Computed values

CCSD(T)//PBE0-D3(BJ) run on gas-phase reaction Se(OMe)2 → SeH(OMe) + HCHO (remark: not checked against measurements) finished: ΔH^‡(298 K), single step = 193.5 kJ mol⁻¹